Computed values

Q: What does r2SCAN+rVV10 shifted to the HSE06 gap give for KAg₂NbSe₄ (space group Ama2, orthorhombic)?
A: The calculated onset above band gap is 0.19 eV, the onset of direct absorption at 10 per μm is 2.66 eV, the direct absorption at 589 nm is 0.00 per μm and the efficiency of an ideal solar cell 0.5 μm thick by direct absorption is 14.6 %.

Task: estimate the r2SCAN+rVV10 shifted to the HSE06 gap result for BiCmTe3 (space group R3m).
Answer: calculated onset above band gap 0.04 eV, onset of direct absorption at 10 per μm 1.65 eV, direct absorption at 589 nm 36 per μm and efficiency of an ideal solar cell 0.5 μm thick by direct absorption 32.4 %